## hexagonal sodium bismuth sulfide (NaBiS2) (P-6m2, No. 187)
DFT (r2SCAN) results
formation energy: -0.53 eV per atom

## tetragonal In2SbBi (P4mm, No. 99)
vdW-DF2 results
remark: doubtful: it includes the strain energy of another functional's geometry
formation energy: 0.23 eV per atom

## monoclinic titanium chromium nitride (Ti5Cr2N7) (C2/m, No. 12), ordered, space group C2/m, 48% unlike pairs
SevenNet-0 (machine-learned potential) results
formation energy: -1.39 eV per atom

## tetragonal strontium zirconium tin oxide (Sr2ZrSnO6) (P4/mbm, No. 127)
DFT-PBE results
frequency of the highest optical mode at Γ in the computed cell: 764.5 cm-1
energy difference ΔE with respect to the I4/m ordered configuration: 8.828 meV/atom

## rutile HfO2 (P42/mnm)
DFT-PBE results
remark: doubtful: it includes the strain energy of another functional's geometry
energy difference ΔE with respect to the fluorite structure: -62.86 meV/atom

## Sr3SiS (P3m1)
DFT-PBEsol results
calculated band gap: 0.51 eV

## vanadium tin selenide (VSnSe4), free-standing 2D crystal
DFT-PBE results
remark: doubtful
DOS near EF (about ±0.2 eV): 0.473 states/eV per atom
spin polarization around the Fermi energy: 56.38 %
largest on-site spin moment: 0.873 μB

## HgCdS2 (P63mc)
PW91 results
calculated minimum direct band gap: 0.197 eV

## orthorhombic titanium tungsten silicide (TiWSi4) (F222, No. 22)
optB86b-vdW results
DOS near EF (about ±0.2 eV): 0.330 states/eV per atom

## HfVSi2 (Pmmm)
DFT-PBE results
DOS near EF (about ±0.2 eV): 0.708 states/eV per atom

## monoclinic tungsten trioxide (P21/c, No. 14)
DFT-PBE results
minimum first-shell distance around O: 1.786 Å
longest O bond length in the first coordination shell: 1.924 Å

## trigonal barium strontium oxide (BaSr2O3) (P-3m1, No. 164), -3% uniaxial deformation along [0001]
DFT (r2SCAN) results
calculated minimum direct band gap: 3.154 eV